Calculated properties

Crystal & Case & Method & Remark & Charge state at the electrode's Fermi level [e] & Number of Bader electrons that the electrode gains from the defect & Bader charge of the F atom [e] \\
\hline
interstitial F in a TiN(001)/a-HfO$_2$/TiN(001) stack & 9.1 Å from the electrode's outer plane at interface 2, in the amorphous HfO2, 8.6×10¹³ per cm² & LAK & one site in one model; the defect moves or rebonds away from this site & -1 & -0.42 & -0.82 \\